DFT-r2SCAN gives Al on La's site next to Ge on La's site in hexagonal La2O3 (P-3m1) (charge -3, at a 4-fold site of O, C1 symmetry) an interatomic distance d_Al–O from the defect Al, averaged over 4 adjacent O atoms of 1.787 Å and a total spin moment m_spin of 0 μ_B.